r²SCAN predicts that tetragonal Ba2 Ge4 Ir1 Pt3 (P$\bar{4}$m2) has a sizes of spin moments (with spin-orbit coupling, Ir) of 0.16 μB. r²SCAN predicts that monoclinic Ag1 La2 Ni1 Zn1 (P2$_{1}$/m) has a mean Bader basin volume (La) of 25.0 Å³, a mean Bader basin volume (Ni) of 19.3 Å³, a mean Bader basin volume (Ag) of 29.3 Å³ and a mean Bader basin volume (Zn) of 19.2 Å³. r²SCAN gives orthorhombic C1 O1 Sc2 (Pmmn) an energy of formation of -2.1 eV/atom. r²SCAN gives tetragonal Mg1 Nb1 O6 V1 (P4$_{2}$nm) an electron mass (in the ab plane) of 4.0 m_e and an electron mass (along c) of 1.6 m_e. r²SCAN gives weberite-type La$_{3}$TaO$_{7}$ a shear modulus of 72.3 GPa, a Young's modulus of 183 GPa, a Poisson ratio of 0.27, a density of 7.14 g/cm³, a hydrostatic bulk modulus of 125 GPa and a universal anisotropy index of 0.32. r²SCAN gives monoclinic Ge3 La1 Pd1 (P2/m) a field gradient Vzz (La) of -1.91 ×10²¹ V/m², a field gradient's asymmetry (La) of 0.50, a quadrupole coupling size (La) of 9.53 MHz, a highest NQR line (La) of 1.99 MHz, a field gradient Vzz (Pd) of -4.94 ×10²¹ V/m² and a field gradient's asymmetry (Pd) of 0.03. r²SCAN+rVV10 gives tetragonal Br5 Fr2 Pd1 (P4/mmm) an energy of formation of -1.2 eV/atom. r²SCAN+rVV10 predicts that monoclinic C$_{2}$H$_{8}$N$_{2}$ (P2$_{1}$/c) has a theoretical band gap of 4.9 eV. r²SCAN+rVV10 gives orthorhombic As2 Ca1 K2 Zn1 (Ibam) a field gradient Vzz (K) of -1.95 ×10²¹ V/m², a field gradient's asymmetry (K) of 0.36, a quadrupole coupling size (K) of 2.84 MHz, a highest NQR line (K) of 1.45 MHz, a field gradient Vzz (Ca) of 3.15 ×10²¹ V/m² and a field gradient's asymmetry (Ca) of 0.10. r²SCAN+U predicts that NpTa3O10 (Fddd) has a sizes of spin moments (with spin-orbit coupling, Np) of 1.55 μB and a net spin moment (with spin-orbit coupling) of 1.93 μB per formula unit. r²SCAN gives NiZn (C2/m) a resistivity times mean free path along worst axis of 9.89 ×10⁻¹⁶ Ω m². r²SCAN gives orthorhombic Co1 Fe1 Ta2 (Amm2) a site moments (Fe) of -0.59 μB and a site moments (Co) of 0.67 μB. r²SCAN gives Pt2SnSi2 (P63/mmc) a states at Fermi level with spin-orbit coupling of 0.26 per eV per atom. r²SCAN gives V4Cr (R-3m) a field gradient Vzz (Cr) of -0.01 ×10²¹ V/m². HSE06 gives monoclinic I4 In1 Na1 Tl2 (P2/m) a theoretical least direct gap of 1.99 eV, a theoretical band gap with spin-orbit coupling of 1.70 eV and a theoretical least direct gap with spin-orbit coupling of 1.77 eV. r²SCAN predicts that Li2AgSn (F-43m) has an absorption of a small sphere in water (400 to 700 nm) of 29 μm²/μm³ and an absorption of a small sphere in water (700 to 1350 nm) of 3.2 μm²/μm³.